First-principles data

When the Sr-Ni-Au-Cd compound SrNiAuCd in R3m, #160 (at the lattice parameters of SrNiAuZn) is calculated with DFT (r2SCAN) (remark: without LO-TO splitting), the highest optical phonon frequency at Γ is 243 1/cm.
When Sr3STe2 in P-3m1 is calculated with DFT-LDA (remark: without LO-TO splitting), the highest optical phonon frequency at Γ is 212 1/cm.
When CrFe4Pd in F-43m is calculated with hybrid DFT (HSE06) (remark: without LO-TO splitting), the highest optical phonon frequency at Γ is 363 1/cm.
We ran DFT (r2SCAN) on the barium osmium bismuth oxide Ba2OsBiO6 in R-3, #148 (under uniaxial strain of +1.5% in the [1-100] direction, other dimensions fixed) (remark: not the ground state; without LO-TO splitting) and found that its highest optical phonon frequency at Γ is 719 1/cm.
We ran MACE-MPA-0 (machine-learned potential) on B2CaO6Sn in R-3c, #167 (remark: without LO-TO splitting) and found that its highest optical phonon frequency at Γ is 1187 1/cm.
When CdPb3S2Se2 in Pmm2, #25 is calculated with DFT (PBEsol) (remark: without LO-TO splitting), the highest optical phonon frequency at Γ is 199 1/cm.
When S2SeTe2Zn5 in Cm, #8 (+2% biaxial strain parallel to (001)) is calculated with DFT (PBEsol) (remark: without LO-TO splitting), the highest optical phonon frequency at Γ is 303 1/cm.
When As4Ga5Sb in I-4, #82 is calculated with DFT (r2SCAN) (remark: without LO-TO splitting), the highest optical phonon frequency at Γ is 261 1/cm.
We ran rev-vdW-DF2 on the Hf-Sn compound Hf3Sn in Pm-3n, #223 (remark: without LO-TO splitting) and found that its highest optical phonon frequency at Γ is 205 1/cm.
When NaBeAs in P4/nmm is calculated with PBEsol+D3(BJ) (remark: without LO-TO splitting), the highest optical phonon frequency at Γ is 554 1/cm.
When Pb3S2Se4Sn3 in C2, #5 is calculated with DFT (r2SCAN) (remark: without LO-TO splitting), the highest optical phonon frequency at Γ is 196 1/cm.
When the hafnium boride Hf3B4 in Immm, #71 is calculated with DFT (r2SCAN) (remark: without LO-TO splitting), the highest optical phonon frequency at Γ is 733 1/cm.
We ran DFT (PBEsol) on BrCl5Cs2Sn2 in Cm, #8 (remark: without LO-TO splitting) and found that its highest optical phonon frequency at Γ is 247 1/cm.
When monoclinic Ge2In2O7 (under +2.4% shear between [100] and [010]) is calculated with DFT (r2SCAN) (remark: without LO-TO splitting), the highest optical phonon frequency at Γ is 1020 1/cm.
We ran hybrid DFT (HSE06) on B11 AgTi in P4/nmm, #129 (under +3.6% shear between [100] and [001]) (remark: without LO-TO splitting) and found that its highest optical phonon frequency at Γ is 319 1/cm.
When AsB5P3Sb in R3m, #160 is calculated with DFT (PBEsol) (remark: without LO-TO splitting), the highest optical phonon frequency at Γ is 804 1/cm.